DFT results

crystal & symmetry & system & functional & remark & result \\
\hline
first transition state in the aqueous oxidation of the Si-Ge bond of Si(GeH3)2(OH)-GeH3 (a cluster model of SiGe) by HO2⁻ & - & 3 further explicit waters, etchant at 1 mol/L, multistep oxidation; at this point: Si-O forms & ωB97M-V/SMD//B3LYP-D4 & - & Si–Ge(leaving group) Wiberg bond index 0.92; IAO atomic charge at the Si centre 0.70 e; leaving Ge atom charge (IAO) 0.17 e; Wiberg bond order of the Si–O bond being formed 0.16 \\
scandium phosphide Sc$_{3}$P$_{2}$ & Pnma, No. 62 & crystal structure from r2SCAN, cell edges b, a, c in order of increasing length & PBEsol + Boltzmann transport with a constant relaxation time & the same calculation in r2SCAN missed its lab check on Hall coefficients for a constant mean free path; the mean Hall coefficient's sign depends on the scattering that is assumed; so anisotropic that a polycrystal's value can lie far from the mean & ordinary R$_{H}$ at 295 K (H ∥ a, low-field limit, negative if electron-like) 2.50 ×10⁻¹⁰ m³/C; ordinary Hall coefficient for B ∥ b and ω$_{cτ}$ ≪ 1 at 295 K (R$_{H}$ < 0 for electrons) 4.12 ×10⁻¹⁰ m³/C; R$_{H}$ (ordinary, B → 0, B ∥ c, T = 295 K, negative if electron-like) -2.43 ×10⁻¹⁰ m³/C; direction-averaged ordinary low-field Hall coefficient R$_{H}$ at 295 K (negative for electrons) 1.40 ×10⁻¹⁰ m³/C \\